DFT results

formula & method & work of separation [J m-2] & minimum atom–atom distance between film and substrate [Å] & interface dipole barrier [eV] \\
\hline
BaO(100)/Sr2Ge(001) & r2SCAN+rVV10 & 0.621 & 2.50 & -1.48 \\
BaZrO3(100)/Ba2MgWO6(100) & r2SCAN+rVV10 & 2.69 & 2.04 & 1.84 \\